With DFT-r2SCAN, we obtain for an Y3NiAl3Si2(11-21) slab [P-62m] (no spin) a surface energy of 1.4 J/m2. With DFT-r2SCAN, we obtain for Ta3C2 [P-3m1] a density of 14.78 g/cm³, an energy above competing phases of 16 meV/atom, a cohesive energy of 8.51 eV/atom and a states at Fermi level of 0.38 per eV per atom. Calculations on cubic hafnium oxide (111) deposited on rhombohedral RbNdO2(0001) with r2SCAN+rVV10 yield a work of separation of 0.253 J/m², a shortest distance across of 3.30 Å and an interface dipole of 0.816 eV. With r2SCAN+rVV10, we obtain for the HfSiS–1L-MoTe2 interface a unrelaxed work of separation of 0.307 J/m², a spacing of 3.51 Å, a work function of the contact of 4.73 eV and a change of vacuum level on adding the sheet of -0.0175 eV. Calculations on cubic germanium(110) deposited on cubic iridium triphosphide (110), coincidence cell 2 with r2SCAN+rVV10 yield a work of separation of 2.23 J/m², a shortest distance across of 2.34 Å and an interface dipole of 0.125 eV. With r2SCAN+rVV10 with HSE06 band edges, we obtain for Cc Cu2SnS3(010) on Cc Cu2GeSe3(010) a valence offset (film less substrate) of -0.168 eV and a conduction offset (film less substrate) of -0.0483 eV. Calculations on InGaTeO6 [P321] with r2SCAN+rVV10 yield a volume of 11 Å³/atom. With r2SCAN+rVV10 with HSE06 band edges, we obtain for the interface between niobium(110) and tetragonal zirconia-type hafnium oxide (001) an electron barrier of 1.68 eV. Calculations on a fcc cobalt(111) contact on hexagonal gallium nitride (0001)A with r2SCAN+rVV10 with HSE06 band edges (remark: this method failed a lab check: a barrier's change between two metals on one substrate) yield an electron barrier of 1.47 eV and a hole barrier of 1.73 eV. With HSE06 + spin-orbit coupling, we obtain for In0.5625Ga0.4375As/In0.4375Al0.5625As0.625P0.375 on InP(001) an electron barrier from the first layer into the second of 0.785 eV, a hole barrier from the first layer into the second of 0.380 eV, a calculated first layer's gap of 0.601 eV and a calculated second layer's gap of 1.77 eV. With HSE06 + spin-orbit coupling, we obtain for the In0.625Al0.25Ga0.125As/In0.5Al0.5As0.25P0.75 interface (substrate: InP(001)) an electron barrier from the first layer into the second of 0.523 eV, a hole barrier from the first layer into the second of 0.382 eV, a calculated first layer's gap of 0.924 eV and a calculated second layer's gap of 1.83 eV. With r2SCAN+rVV10, we obtain for P63mc AlN(10-10) on Fm-3m PbS(100) a work of separation of 1.08 J/m², a shortest distance across of 2.27 Å and an interface dipole of 0.581 eV. With DFT-r2SCAN, we obtain for DyNi4Si [Cmmm] an energy of formation of -0.6 eV/atom. With r2SCAN+rVV10 with HSE06 band edges, we obtain for zinc-blende aluminum antimonide (111)B grown on trigonal MgAl2C2(0001) a valence offset (film less substrate) of 0.878 eV and a conduction offset (film less substrate) of -0.0936 eV. With r2SCAN+rVV10, we obtain for hexagonal thulium(0001) deposited on trigonal lanthanum oxysulfide (0001) a shortest distance across of 2.20 Å and an interface dipole of 1.54 eV. Calculations on fcc gold(100) deposited on zinc-blende aluminum antimonide (100), coincidence cell 4 with r2SCAN+rVV10 yield a shortest distance across of 2.44 Å and an interface dipole of -0.110 eV. Calculations on P63mc ZnO(11-20) on R-3c Ga2O3(01-12) with r2SCAN+rVV10 yield a work of separation of 2.69 J/m², a shortest distance across of 1.89 Å and an interface dipole of -0.532 eV. With r2SCAN+rVV10, we obtain for rhombohedral PdCoO2(01-12) deposited on CsCl-type LiTl(110) a work of separation of 2.15 J/m², a shortest distance across of 1.89 Å and a contact potential of 1.52 eV. Calculations on Ta4NiP [Cccm] with DFT-r2SCAN yield a shear modulus of 145 GPa and a Young's modulus of 363 GPa. Calculations on P4/nmm PbClF(001) on P4/nmm CaHI(001) with r2SCAN+rVV10 with HSE06 band edges yield a valence offset (film less substrate) of -1.14 eV and a conduction offset (film less substrate) of -0.764 eV. With r2SCAN+rVV10, we obtain for B2 HoRh(110) deposited on hexagonal silicon nitride (10-10) a shortest distance across of 2.20 Å and an interface dipole of -1.55 eV. With r2SCAN+rVV10 with HSE06 band edges, we obtain for P42/nmc HfO2(001) on I-42m Zr3GeO8(001) a valence offset (film less substrate) of 0.0407 eV and a conduction offset (film less substrate) of 0.630 eV. Calculations on the thallium(0001)–1L-PbI2 interface with r2SCAN+rVV10 with HSE06 band edges (remark: this method failed a lab check: a barrier's change between two contacts, against spectra) yield a hole barrier of 3.01 eV. Calculations on titanium dioxide (101) (P4_2/mnm) deposited on hexagonal barium nickelate (10-10) with r2SCAN+rVV10 yield a work of separation of 0.777 J/m² and a shortest distance across of 2.19 Å.